r²SCAN-D4/SMD//B3LYP-D4 with no outer waters run on the aqueous equilibrium [Cr(H2O)6]³⁺ + F⁻ ⇌ [CrF(H2O)5]²⁺ + H2O (remark: the same calculation in ωB97M-V/SMD missed its lab check; the method's mean absolute error on like measurements is 8.8 log units) finished: log10 of the binding constant at 25 °C = 26.2
ωB97M-V/SMD//B3LYP-D4 with 12 explicit outer waters plus a DLPNO-CCSD(T) correction found without them run on aqueous complexation reaction [TiF₃(H₂O)₃]⁺ + F⁻ = [TiF₄(H₂O)₂]⁰ + H₂O (remark: the same calculation in ωB97M-V/SMD missed its lab check; the method's mean absolute error on like measurements is 2.3 log units) finished: log10 of the binding constant at 25 °C = 8.7